Simulation summary

1. BaAg₂CuV₂O₈ (P1̄): r2SCAN (remark: the magnetic order is undecided) magnetic moment per atom 0.0 μB/atom
2. TlFeSe₂ (C2/m): r2SCAN magnetic moment per atom 0.0 μB/atom